First-principles data

Compound  Space group  System  Theory  Remark  Result
CrFePtPd  Pmm2  +2.25% shear strain between [001] and [010]  vdW-DF-cx  -  D(E) averaged from about 0.4 eV below to about 0.4 eV above E_F 0.940 states/eV per atom; maximum spin magnetic moment on a single atom 2.874 μB
AuAg9InGe  Pm  -  DFT-PBEsol  -  D(E) averaged from about 0.4 eV below to about 0.4 eV above E_F 0.299 states/eV per atom
Sn2WMoSe8  Imm2  -2.4% uniaxial strain along [001]  r2SCAN+rVV10  -  D(E) averaged from about 0.4 eV below to about 0.4 eV above E_F 0.207 states/eV per atom; E_strained − E_unstrained 5.408 meV/atom; uniaxial stress (+ tensile, − compressive) -2.955 GPa
Zr3Co8Al  R3m  -  DFT-PBE  -  D(E) averaged from about 0.4 eV below to about 0.4 eV above E_F 1.285 states/eV per atom; electron spin polarization in an energy window around E_F -34.82 %; maximum spin magnetic moment on a single atom 0.867 μB
Ta5MoN6  P-6m2  -1.2% biaxial strain in the (0001) plane  vdW-DF-C09  -  D(E) averaged from about 0.4 eV below to about 0.4 eV above E_F 0.181 states/eV per atom; E_strained − E_unstrained 7.636 meV/atom; average in-plane stress (tensile positive) -9.664 GPa
ReB2  P6_3/mmc  at 8 GPa  DFT (r2SCAN)  -  D(E) averaged from about 0.4 eV below to about 0.4 eV above E_F 0.334 states/eV per atom
Fe8Co7Ni  P4/mmm  -3% biaxial strain in the (001) plane  r2SCAN+rVV10  -  D(E) averaged from about 0.4 eV below to about 0.4 eV above E_F 0.487 states/eV per atom; electron spin polarization in an energy window around E_F -49.85 %; maximum spin magnetic moment on a single atom 3.043 μB
GeSi8C3  Cm  +2% uniaxial strain along [001]  AM05  -  D(E) averaged from about 0.4 eV below to about 0.4 eV above E_F 0.146 states/eV per atom
PtSSe  P3m1  +2% uniaxial strain along [1-100]  optB88-vdW  -  D(E) averaged from about 0.4 eV below to about 0.4 eV above E_F 0.207 states/eV per atom
MnPtS2  P-3m1  -  SCAN  not the ground state  D(E) averaged from about 0.4 eV below to about 0.4 eV above E_F 0.572 states/eV per atom; maximum spin magnetic moment on a single atom 3.950 μB
SiGeC4P8  P-43m  -  DFT-PBE  -  D(E) averaged from about 0.4 eV below to about 0.4 eV above E_F 0.646 states/eV per atom
CsW3Cl9  P-3  +0.8% biaxial strain in the (0001) plane  DFT (r2SCAN)  doubtful: the average over energy may be far from the value at the Fermi level itself, and can even change the other way  D(E) averaged from about 0.4 eV below to about 0.4 eV above E_F 0.357 states/eV per atom